Calculated properties

| formula | case | functional | remark | result |
|---|---|---|---|---|
| reaction Ta(N(CH3)2)(NH2)* → Ta(N(CH3)2)* + NH2* on N-terminated ε-TaN(10-11) | - | harmonic transition-state theory on rev-vdW-DF2 | this method missed its lab check on barriers | log10 of the forward rate constant in s⁻¹ (200 °C) 4.3; log10 of the forward rate constant in s⁻¹ (300 °C) 5.8; log10 of the forward rate constant in s⁻¹ (400 °C) 6.9; log10 of the backward rate constant in s⁻¹ (300 °C, per site at unit coverages) 4.5 |
| InGaZnO4 (amorphous, low density, 4.75 g/cm³) | Zn atom (neighbours O at 1.89, 1.91, 2.04 and 2.12 Å; nearest metal Ga at 3.05 Å; 2.32 Å from the defect) at interstitial H (charge +1; as a hydroxyl; nearest metals Zn at 2.3 Å, Zn at 2.4 Å, In at 2.6 Å, Zn at 2.7 Å and Ga at 2.9 Å) | r2SCAN ΔSCF | not checked against measurements; a learned potential made the glass; without the cell's charged background, about 0.2 eV higher per unit of positive charge | core-level Zn 2p binding-energy shift (relative to its element's mean in the defect-free film) 0.12 eV |
| amorphous InGaZnO_x (In/Ga/Zn molar ratio 3/1/2) | Zn atom (bonded to 4 O; 3.66 Å from the defect) at an O vacancy holding one H (charge +1; as H on metal; the missing O was bonded to 1 In, 1 Ga and 2 Zn; nearest metals Ga at 1.7 Å, In at 2.2 Å, Zn at 2.9 Å, Zn at 3.0 Å and Zn at 3.0 Å) | LAK on r2SCAN geometries | such values missed their lab check; a learned potential made the glass; includes a lasting rearrangement of the glass | quadrupole coupling C_Q of ⁶⁷Zn 17.8 MHz |
| reaction MoCp(CO)2(NO)* + O* → MoCp(CO)(NO)* + CO2* on Mo(110) | - | optB88-vdW//rev-vdW-DF2 | the same calculation in rev-vdW-DF2 missed its lab check; only an estimate, as no saddle converged | activation barrier from the separately adsorbed reactants 2.26 eV |